| crystal | space group | functional | result |
|---|---|---|---|
| yttrium silver indium oxide YAg$_2$InO$_4$ | P$\bar{3}$m1, No. 164 | DFT (r2SCAN) | hole effective mass m$_h$* in the (001) plane 1.4 mₑ; hole eff. mass (c direction) 2.8 mₑ |
| Ag$_2$SiTe$_3$ | Cc, No. 9 | r2SCAN+rVV10 | m$_h$* (8° from c*) 0.22 mₑ; effective hole mass parallel to b 0.94 mₑ; hole mass 8° off the a-axis 2.9 mₑ |
| C4H8N2O5 | Pnma | r2SCAN+rVV10 | hole eff. mass (c direction) 5.2 mₑ; hole effective mass along [100] 13 mₑ |
| RbCdRhBr6 | P312 | r2SCAN+rVV10 | hole effective mass m$_h$* in the (001) plane 7.4 mₑ; hole eff. mass (c direction) 7.3 mₑ |